Calculated properties

formula	symmetry	case	functional	remark	result
rutile SnO2	P42/mnm	Os on Sn's site, net spin 0 μB at charge +2 and 1 μB at charge +1, in a metastable form at charge +1	HISS	a lower electronic state was found; such barriers missed their lab check, and real ones can be far lower	classical capture barrier from the configuration-coordinate curves (electron capture at charge +2) 0.67 eV; Marcus capture barrier (electron capture at charge +2) 0.72 eV; classical capture barrier from the configuration-coordinate curves (hole capture at charge +1) 0.07 eV; Marcus capture barrier (hole capture at charge +1) 0.06 eV
Ta(110) bearing 7.3 terrace F per nm²	-	etch step *TaO + *F → TaOF(g) (the Ta is an adatom, and takes F from the terrace), 1.23 nm² supercell	transition-state theory on RPBE//r²SCAN+rVV10	not checked against measurements; the products lie above the transition state	log10 of the rate constant of crossing the barrier in s⁻¹ (25 °C) 9.4; log10 of the rate constant of crossing the barrier in s⁻¹ (250 °C) 11.2; log10 of the rate constant of crossing the barrier in s⁻¹ (600 °C) 12.1